Within r²SCAN+rVV10, the (210) facet of ordered In0.75Al0.25As (P-43m) (terminated by a half-occupied layer of As over 2 In and, on the other side, terminated by a half-occupied layer of As over As and InAl) is found to have an average surface energy of 1.03 J/m2 and a half the trace of the mean surface stress tensor (tensile positive) of 1.4 N/m. The (001) surface of CaNi2Ge2 (I4/mmm) (ending in Ca over Ge and, on the other side, ending in Ge over 2 Ni) was studied in DFT-r2SCAN, where its average surface energy equals 1.19 J/m2 and its half the trace of the mean surface stress tensor (tensile positive) equals 0.2 N/m. The (111) facet of B2 BePd (terminated by Be over Pd and, on the other side, terminated by Pd over Be) was studied in DFT-r2SCAN, where its average surface energy equals 2.10 J/m2 and its half the trace of the mean surface stress tensor (tensile positive) equals 1.7 N/m. The (10-10) facet of Sn3RhNi2Sc3 (P-62m) (terminated by Sn over Ni and, on the other side, terminated by ScRhSn over Sn) was studied in DFT-r2SCAN, where its average surface energy equals 1.50 J/m2 and its half the trace of the mean surface stress tensor (tensile positive) equals 1.3 N/m. The (10-11) facet of Sc2CaS3 (P-3m1) (terminated by Ca over S and, on the other side, terminated by S over Sc) was studied in DFT-r2SCAN, where its average surface energy equals 0.90 J/m2 and its half the trace of the mean surface stress tensor (tensile positive) equals 0.9 N/m. Within DFT-r2SCAN, the (111) facet of Al20Cr2Y (Fd-3m) (terminated by 3 Al over CrAl3 and, on the other side, terminated by Y over 3 Al) is found to have an average surface energy of 1.04 J/m2 and a half the trace of the mean surface stress tensor (tensile positive) of 2.4 N/m. The (001) facet of NiW2B2 (Immm) (terminated by NiB2 over W and, on the other side, terminated by W over W) was studied in DFT-r2SCAN, where its average surface energy equals 3.74 J/m2 and its half the trace of the mean surface stress tensor (tensile positive) equals 3.7 N/m. Within DFT-r2SCAN, the (10-11) facet of IrO3 (P6322) (terminated by O over O, O and Ir and, on the other side, terminated by O over O and Ir) is found to have an average surface energy of 1.25 J/m2 and a half the trace of the mean surface stress tensor (tensile positive) of 0.5 N/m. Within DFT-r2SCAN, the (111) facet of Au2P3 (C2/m) (terminated by Au over P and, on the other side, terminated by P over P and Au) is found to have an average surface energy of 0.68 J/m2 and a half the trace of the mean surface stress tensor (tensile positive) of 0.5 N/m. Within DFT-r2SCAN, the (10-11) facet of B6C (R-3m) (terminated by a half-occupied layer of C over 2 B and, on the other side, terminated by a half-occupied layer of C over C) is found to have an average surface energy of 3.33 J/m2 and a half the trace of the mean surface stress tensor (tensile positive) of -1.2 N/m. Within DFT-r2SCAN, the (0001) facet of AlB2-type ScB2 (P6/mmm) (terminated by Sc over 2 B and, on the other side, terminated by 2 B over Sc) is found to have an average surface energy of 3.46 J/m2 and a half the trace of the mean surface stress tensor (tensile positive) of 1.1 N/m. The (111) facet of PtSrSi (P213) (terminated by 3 Sr over 3 Pt and, on the other side, terminated by 3 Si over Pt) was studied in DFT-r2SCAN, where its average surface energy equals 1.25 J/m2 and its half the trace of the mean surface stress tensor (tensile positive) equals 0.4 N/m. The (111) facet of Ir7Fe (Fm-3m) (terminated by 4 Ir over FeIr3 and, on the other side, terminated by FeIr3 over 4 Ir) was studied in DFT-r2SCAN, where its average surface energy equals 2.44 J/m2 and its half the trace of the mean surface stress tensor (tensile positive) equals 4.2 N/m. The (101) facet of PdSrF4 (I4/mcm) (terminated by F over Pd and, on the other side, terminated by F over Sr) was studied in DFT-r2SCAN, where its average surface energy equals 0.70 J/m2, its energy of the lowest unoccupied surface state below the CBM equals 0.24 eV and its half the trace of the mean surface stress tensor (tensile positive) equals 0.0 N/m. Within DFT-r2SCAN, the (001) facet of Sc11Si10 (I4/mmm) (terminated by Sc4Si8 over 4 Sc and, on the other side, terminated by 4 Sc over Si) is found to have an average surface energy of 1.43 J/m2 and a half the trace of the mean surface stress tensor (tensile positive) of 0.8 N/m. The (0001) facet of Ru3Ta (P-6m2) (terminated by Ta over Ru and, on the other side, terminated by Ru over Ru and Ru) was studied in DFT-r2SCAN, where its average surface energy equals 2.90 J/m2 and its half the trace of the mean surface stress tensor (tensile positive) equals 3.1 N/m. The (211) facet of skutterudite Ru4PrSb12 (terminated by Sb over PrRu (out of PrRu2) and Sb and, on the other side, terminated by Ru (out of PrRu2) over Sb) was studied in DFT-r2SCAN, where its average surface energy equals 1.13 J/m2 and its half the trace of the mean surface stress tensor (tensile positive) equals 0.3 N/m. Within DFT-r2SCAN, the (001) facet of HfCrAgS4 (Imma) (terminated by 2 S over 2 Hf and, on the other side, terminated by Ag over Cr2S4) is found to have an average surface energy of 0.64 J/m2, a filled surface-state level above E_v of 0.42 eV and a half the trace of the mean surface stress tensor (tensile positive) of 0.4 N/m. The (10-10) facet of ZnMgY (P-62m) (terminated by Mg over Zn and, on the other side, terminated by ZnMgY over Mg) was studied in DFT-r2SCAN, where its average surface energy equals 1.27 J/m2 and its half the trace of the mean surface stress tensor (tensile positive) equals 0.4 N/m. Within DFT-r2SCAN, the (11-2) facet of Cu2KH3Se2O10 (C2/m) (terminated by a half-occupied layer of O over O (out of HO2), KSe (out of KCuHSe2O2), O (out of HO2), a half-occupied layer of O and Cu and, on the other side, terminated by a half-occupied layer of O over HO (out of HO2), CuHSeO2 (out of KCuHSe2O2), HO (out of HO2), a half-occupied layer of O and Cu) is found to have an average surface energy of 0.43 J/m2, a filled surface-state level above E_v of 0.21 eV and a half the trace of the mean surface stress tensor (tensile positive) of 0.0 N/m. The (001) facet of Zn2AuCa5 (I4/mcm) (terminated by Au over 2 Ca and, on the other side, terminated by 2 Ca over CaZn2) was studied in DFT-r2SCAN, where its average surface energy equals 0.68 J/m2 and its half the trace of the mean surface stress tensor (tensile positive) equals -1.5 N/m. The (001) facet of NbTi5C5 (C2/m) (terminated by Ti over TiC and, on the other side, terminated by TiC over C) was studied in DFT-r2SCAN, where its average surface energy equals 2.63 J/m2 and its half the trace of the mean surface stress tensor (tensile positive) equals 1.0 N/m. The (10-11) facet of Al12Ru4Y3 (P63/mmc) (terminated by 4 Al over 2 Al and, on the other side, terminated by Al over Al and 2 Y) was studied in DFT-r2SCAN, where its average surface energy equals 1.87 J/m2 and its half the trace of the mean surface stress tensor (tensile positive) equals 1.7 N/m. Within DFT-r2SCAN, the (100) facet of Mg2Sc3 (P4/mmm) (terminated by 3 Mg (out of ScMg4) over 5 Sc and, on the other side, terminated by ScMg (out of ScMg4) over 5 Sc) is found to have an average surface energy of 1.20 J/m2 and a half the trace of the mean surface stress tensor (tensile positive) of 1.4 N/m. The (001) surface of Nb2RuPdSn2 (I-42d) (ending in RuPd over Nb2Sn2 and, on the other side, ending in Nb2Sn2 over RuPd) was studied in DFT-r2SCAN, where its average surface energy equals 2.06 J/m2 and its half the trace of the mean surface stress tensor (tensile positive) equals 1.7 N/m. Within DFT-r2SCAN, the (001) facet of NbTiBiO6 (P1) (terminated by a half-occupied layer of Bi over O and O) is found to have an average surface energy of 0.83 J/m2 and a half the trace of the mean surface stress tensor (tensile positive) of 0.4 N/m. Within DFT-r2SCAN, the (10-11) facet of Zr5C3As2 (R-3m) (terminated by Zr over C, As, Zr and Zr and, on the other side, terminated by As over Zr, Zr, C, C and Zr) is found to have an average surface energy of 1.88 J/m2 and a half the trace of the mean surface stress tensor (tensile positive) of 2.5 N/m. Within DFT-r2SCAN, the (001) facet of Al2Ho3 (P42/mnm) (terminated by 2 Ho over Al and, on the other side, terminated by Al over Ho) is found to have an average surface energy of 1.24 J/m2 and a half the trace of the mean surface stress tensor (tensile positive) of 1.0 N/m. The (111) surface of V3Sn (Pm-3n) (ending in 3 V over Sn and, on the other side, ending in Sn over 3 V) was studied in DFT-r2SCAN, where its average surface energy equals 2.17 J/m2 and its half the trace of the mean surface stress tensor (tensile positive) equals 1.2 N/m. The (101) facet of W7Ta (P4/mmm) (terminated by 2 W over 2 W and 2 W and, on the other side, terminated by TaW over 2 W) was studied in DFT-r2SCAN, where its average surface energy equals 3.86 J/m2 and its half the trace of the mean surface stress tensor (tensile positive) equals 2.2 N/m. Within r²SCAN+rVV10, the (101) surface of CuIn2AsSe2 (I-4m2) (ending in Se over In and, on the other side, ending in In over As) is found to have an average surface energy of 0.67 J/m2 and a half the trace of the mean surface stress tensor (tensile positive) of 0.4 N/m. The (11-20) facet of TaN (P-62m) (terminated by 2 N over N and, on the other side, terminated by 3 Ta over N) was studied in DFT-r2SCAN, where its average surface energy equals 2.90 J/m2 and its half the trace of the mean surface stress tensor (tensile positive) equals 2.8 N/m.